{"formula": "amorphous-phase InGaZnO4", "case": "In atom (neighbours O at 2.09, 2.14, 2.20, 2.28 and 2.31 Å; H at 1.83 Å; nearest metal Zn at 3.00 Å; 1.83 Å from the defect) at an O vacancy holding one H (charge -1; as H on metal; the missing O was bonded to 3 In and 1 Zn; nearest metals Zn at 1.7 Å, In at 2.0 Å, In at 2.3 Å, In at 2.3 Å and Zn at 3.0 Å)", "xc": "r2SCAN ΔSCF", "remark": "not checked against measurements; a learned potential made the glass; it may ionize in a larger cell; metals trap two of the electrons, and in HSE06 such forms are almost never as stable as charge +1; without the cell's charged background, about 0.2 eV higher per unit of positive charge", "core-level In 3d binding-energy shift (relative to its element's mean in the defect-free film) [eV]": -0.31}